Computed values

α-cristobalite SiO2(101) slab terminated by 4.9 single Si–OH groups per nm² of surface, etch step (*O)3ZrF + HF(g) + H2O(g) → (*O)2ZrF2···*OH + H2O(g) (HF adding across the Zr-O back bond, with H2O as the proton's relay; Zr in place of the reacting Si atom), 1.63 nm² cell by HSE06-D3(BJ)//r2SCAN+rVV10 (remark: not checked against measurements; a better way to the gas may need less) → desorption energy of the gaseous product 0.81 eV